Mo(110) (clean surface), surface Mo atom (bonded to 10 Mo, and to O of the adsorbate; 0.1 Å above the adsorbate-free surface's top heavy atom) beside intact adsorbed BuOH, θ = 0.89 nm⁻²
functional: r²SCAN ΔSCF on r²SCAN+rVV10 geometries
remark: its lab check passed, but had no case like this
binding energy of the Mo 3d5/2 photoemission line (zero at the Fermi level, calibrated using one measured line): 227.92 eV
Mo 3d5/2 chemical shift referenced to the substrate's own Mo 3d5/2 line: 0.02 eV
initial-state component of the Mo 3d5/2 binding energy shift with respect to the substrate line: 0.16 eV
final-state component of the Mo 3d5/2 CLS (referenced to the substrate line): -0.14 eV